Compound	Symmetry	Method	Volume [Å³ per atom]
NbP (niobium phosphide)	Fm$\bar{3}$m	MACE-MPA-0 (machine-learned potential)	15.2